At the r²SCAN level, a Pt4Cu5(001) slab (I4/mmm) (t_film = 3.8 Å) shows a work function Φ of 5.2 eV.
According to GW (G0W0@HSE06), Cu2AlGaBr8 (C2) has a median of the optical transition energies of 10.16 eV.